Task: estimate the r²SCAN result for oxygen trapped by the vanadium vacancy in VSi2 (vanadium disilicide) (No. 180) (nearest neighbors of O: 3 Si).
Answer: d_min(O-Si) 1.74 Å and off-centre distance of oxygen from the closest ideal vanadium site (vacated) 1.24 Å